## α-cristobalite SiO2(101) with a single-silanol surface concentration of 4.9 × 10¹⁴ cm⁻², reaction O-SiMeCl2* + NH3 → O-SiMeCl(NH2)* + HCl (co-reactant's ligand exchange; following O-H* + SiMeCl3 → O-SiMeCl2* + HCl; the grafted Si is bonded to one O of the surface), cell area 1.63 nm²
r²SCAN+rVV10 results
remark: this method missed its lab check on barriers
activation barrier (from the adsorbed state): 0.70 eV
transition-state energy (relative to the separated reactants): -0.04 eV
reverse barrier (from an intermediate): 0.48 eV
overall barrier (largest rise from any state to a later one, desorption included): 0.89 eV

## dissociation step RhCl(CO)(ad) → RhCl(ad) + CO(ad) on Rh(211) precovered with 5.6 × 10¹⁴ CO/cm², supercell area of 1.07 nm²
harmonic transition-state theory on optB88-vdW//rev-vdW-DF2 results
remark: the same calculation in rev-vdW-DF2 missed its lab check on clean surfaces' barriers; an adsorbed state may be short-lived; the saddle has no imaginary mode on a rigid slab; the saddle is mainly another motion than the bond's breaking
log10 of the forward rate constant in s⁻¹ (200 °C): 10.9
log10 of the forward rate constant in s⁻¹ (300 °C): 11.1
log10 of the forward rate constant in s⁻¹ (400 °C): 11.3

## ScAl (space group Pm-3m), Si_Al, chemical potentials bounded by the elemental phases or spontaneous vacancy formation, competing compounds not considered
r2SCAN results
remark: not checked against measurements
solution energy (Sc-rich, Si from bulk Si): -0.87 eV
solution energy (Al-rich, Si from bulk Si): 0.11 eV

## BaTiO3 (perovskite, 8 f.u. cell, 1 Na in place of Ba, 1 Ta in place of Ti), one quasirandom arrangement, vanishing stress tensor, sp. gr. Cm
HSE06 on r²SCAN+rVV10 geometries results
remark: not checked against measurements
calculated band gap: 3.74 eV

## 3C-silicon carbide (space group F-43m), W_Si, overall spin moment 0 μB when the defect charge is +2, 1 μB when it is +1
DD-r²SCAN + one-dimensional multiphonon theory with HSE06 coupling results
remark: from an extrapolated curve; other routes probably dominate; such values missed their lab check badly, and real capture can be far faster
direct multiphonon capture cross-section at 300 K (electron capture at charge +2): 4.3e-23 cm²

## InGaZnO4 (amorphous), reaction Ga-O + NH3 → Ga-NH2 + H-O of one molecule with one Ga-O bond, at one 1.91 Å bond picked for a low transition state, with the attacked Ga bonded to 5 O, and the leaving O to 2 Ga and 1 In at angles of 104° and 105° to the bond, with the molecule beside it, before it reacts
r²SCAN+rVV10 results
remark: a learned potential made the glass; other bonds change too
Bader charge of the attacked Ga: 1.94 e
Bader charge of the leaving O: -1.29 e
Bader charge of the molecule's N: -1.32 e
Bader charge of the transferred H: 0.47 e

## zinc-blende GaAs (space group F-43m), S on As's site next to Si on Ga's site, charge 0
r2SCAN results
Bader charge of Ga (mean over 3 atoms 2.9 Å from the defect's centre): 0.78 e
Bader charge of As (mean over 3 atoms 3.4 Å from the defect's centre): -0.74 e
Bader charge of As (mean over 2 atoms 4.0 Å from the defect's centre): -0.66 e
Bader charge of Ga (mean over 5 atoms 4.3 Å from the defect's centre): 0.67 e
Bader charge of As (mean over 3 atoms 4.8 Å from the defect's centre): -0.65 e
Bader charge of Ga (mean over 3 atoms 5.5 Å from the defect's centre): 0.66 e

## zinc-blende GeSi, Co_Ge, ordered cell, charge-neutral, 1 unpaired e⁻, n_d = 1e20 cm⁻³, at 300 K, within the RTA
PBEsol (partly with r²SCAN force constants) + T-matrix and Boltzmann transport results
remark: the same calculation in r2SCAN missed its lab check; leaves out scattering by the defect's spin or reorientation; rough, as its electronic state depends on the k-points; the real, disordered material conducts heat much less well
phonon frequency (below which 50% of the heat is carried): 2.2 THz
phonon mean free path (below which 50% of the heat is carried): 120 nm

## RuTi (space group Pm-3m), interstitial oxygen diffusion
PBEsol on rescaled r²SCAN geometries results
remark: not checked against measurements
migration barrier for diffusion in three dimensions (without zero-point energy): 1.78 eV
migration barrier for diffusion in three dimensions (with zero-point energy from r2SCAN): 1.77 eV

## W on Si's site near the interface of SiO2 on Si3N4, 1.2 Å into the amorphous SiO2 from interface 2, at a site bonded to 1 N + 3 O
HSE06 results
remark: one site in one model; this method missed its lab check
isotropic W-183 hyperfine coupling of the atom with the most spin (charge state -1): -28.5 MHz

## wurtzite gallium nitride (space group P63mc), N_i–Fe_Ga center, charge +2, spin 2, about C1 symmetry, nucleus: N with 1 N at 1.18 Å, 1 Fe at 2.04 Å and 1 Ga at 2.24 Å, part of the defect, 2.04 Å from the atom with the most spin
HSE06 results
remark: may be spin-contaminated
isotropic ¹⁴N hyperfine coupling a: 2.51 MHz
axial ¹⁴N hyperfine coupling b (A∥ = a + 2b): -2.79 MHz
quadrupole coupling eQVzz/h of ¹⁴N: 4.09 MHz
field-gradient asymmetry η: 0.40
net spin on the atom (in its Voronoi cell): -0.201 electrons
net p spin on the atom (in its PAW sphere): -0.143 electrons

## substitutional S on the Si site with added H near the Si4O5N2/Si(001) interface, depth in Si = 2.9 Å, relative to interface 1
HSE06 results
remark: one site in one model; not checked against measurements
passivation reaction energy (negative if exothermic) exchanging atoms with H2 molecules (Fermi level at mid-gap of Si): -0.68 eV

## an O vacancy with added N near the interface of amorphous Al2O3 on amorphous InGaZnO4, 1.5 Å into the amorphous InGaZnO4 from interface 1
HSE06 results
remark: one site in one model; the passivant doesn't stay bonded at the defect; its depth differs with its charge
net spin moment (charge state +5): 0.00 μB
length of the N atom's shortest bond, to O (charge state +5): 1.230 Å
intrinsic atomic orbital (IAO) charge of the N atom (charge state +5): 0.35 e

## the gas-phase protolysis Pt(CH3O)F5 + CH3OH → Pt(CH3O)2F4 + HF
transition-state theory with Eckart tunneling on ωB97M-V//ωB97X-D3(BJ) results
remark: this method missed its lab check on rates; a species has a lower, rearranged form; one step's saddle wasn't found in DFT; overstated, as the saddle lies below the reactants; strong spin-orbit coupling is left out
log10 of the rate constant in cm³ molecule⁻¹ s⁻¹ (100 °C, high-pressure limit): -12.3
log10 of the rate constant in cm³ molecule⁻¹ s⁻¹ (200 °C, high-pressure limit): -12.6
log10 of the rate constant in cm³ molecule⁻¹ s⁻¹ (300 °C, high-pressure limit): -12.8
log10 of the rate constant in cm³ molecule⁻¹ s⁻¹ (400 °C, high-pressure limit): -12.9

## AlN(10-10) with full OH coverage of the surface Al sites and full H coverage of the surface N sites (one per site), reaction O-H* + InMe3 → O-InMe2* + CH4 (first ligand exchange), 0.93 nm² supercell
rev-vdW-DF2//r²SCAN+rVV10 results
remark: not checked against measurements
adsorption energy before reaction (negative if bound): -0.78 eV
reaction energy (from the separated reactants to the separated products): -1.68 eV
reaction energy (from the separated reactants to the adsorbed products, before desorption): -1.78 eV
desorption energy of the gaseous product: 0.11 eV

## wurtzite Al0.67Sc0.33N(0001) grown on Mo(110) and capped with W(110), under short-circuit conditions, 8 cation planes thick, ordered alloy with zigzag chains of the rarer cation, bcc Mo and bcc W strained to fit the film, abrupt single-domain model, polarized toward the top interface
r²SCAN+rVV10 results
remark: not checked against measurements
out-of-plane polarization in the film's middle as a share of the bulk's: 103 %